DFT results

Ca$_4$AsP$_2$ in I$\bar{4}$2d / DFT (r2SCAN) / absolute value of eQV_zz/h at the arsenic nucleus 35.8 MHz / highest NQR transition frequency for As 17.9 MHz / electric field gradient V$_{zz}$ at P 2.05 ×10²¹ V/m² / EFG asymmetry (P) 0.74
NaLi2CeBi2 in P-3m1 / r²SCAN+rVV10 / absolute value of eQV_zz/h at the lithium nucleus 0.033 MHz / highest NQR transition frequency for Li 0.017 MHz / electric field gradient V$_{zz}$ at Bi 5.70 ×10²¹ V/m² / EFG asymmetry (Bi) 0.01 / absolute value of eQV_zz/h at the bismuth nucleus 58.2 MHz / highest NQR transition frequency for Bi 9.70 MHz
Cu$_2$AuIn in Pmmn / DFT (r2SCAN) / absolute value of eQV_zz/h at the indium nucleus 23.5 MHz / highest NQR transition frequency for In 3.90 MHz
La$_2$ZnAl in Pmm2 / DFT (r2SCAN) / absolute value of eQV_zz/h at the aluminum nucleus 4.12 MHz / highest NQR transition frequency for Al 1.21 MHz
CaBiInBr$_6$ in P$\bar{3}$1c / r²SCAN+rVV10 / absolute value of eQV_zz/h at the bismuth nucleus 9.76 MHz / highest NQR transition frequency for Bi 1.63 MHz / electric field gradient V$_{zz}$ at In 0.24 ×10²¹ V/m² / EFG asymmetry (In) 0.00 / absolute value of eQV_zz/h at the indium nucleus 4.52 MHz / highest NQR transition frequency for In 0.754 MHz
SrLa$_2$Se$_4$ in Cmcm / r²SCAN+rVV10 / absolute value of eQV_zz/h at the lanthanum nucleus 25.2 MHz / highest NQR transition frequency for La 5.31 MHz
Na3CrZr2S6 in C2/m / DFT (r2SCAN) / absolute value of eQV_zz/h at the zirconium nucleus 11.8 MHz / highest NQR transition frequency for Zr 3.44 MHz
K$_2$NaPbF$_6$ in P2$_1$/c / DFT (r2SCAN) / absolute value of eQV_zz/h at the sodium nucleus 0.387 MHz / highest NQR transition frequency for Na 0.195 MHz / electric field gradient V$_{zz}$ at Pb 2.41 ×10²¹ V/m² / EFG asymmetry (Pb) 0.69
BaCu$_4$S$_4$ in I4/m / DFT (r2SCAN) / absolute value of eQV_zz/h at the copper nucleus 11.1 MHz / highest NQR transition frequency for Cu 6.10 MHz / electric field gradient V$_{zz}$ at S -6.13 ×10²¹ V/m² / EFG asymmetry (S) 0.59 / absolute value of eQV_zz/h at the sulfur nucleus 10.3 MHz / highest NQR transition frequency for S 5.43 MHz
BaNiCuAl5 in Imm2 / DFT (r2SCAN) / absolute value of eQV_zz/h at the nickel nucleus 5.50 MHz / highest NQR transition frequency for Ni 2.88 MHz / electric field gradient V$_{zz}$ at Cu 0.41 ×10²¹ V/m² / EFG asymmetry (Cu) 0.70 / absolute value of eQV_zz/h at the copper nucleus 2.16 MHz / highest NQR transition frequency for Cu 1.17 MHz
RbLiUCl5 in C2/c / r²SCAN+U / absolute value of eQV_zz/h at the lithium nucleus 0.026 MHz / highest NQR transition frequency for Li 0.014 MHz
Ba$_2$CaNi$_3$F$_{12}$ in R$\bar{3}$m / r²SCAN+U / absolute value of eQV_zz/h at the calcium nucleus 4.21 MHz / highest NQR transition frequency for Ca 0.903 MHz / electric field gradient V$_{zz}$ at Ni 0.74 ×10²¹ V/m² / EFG asymmetry (Ni) 0.29 / absolute value of eQV_zz/h at the nickel nucleus 2.89 MHz / highest NQR transition frequency for Ni 1.46 MHz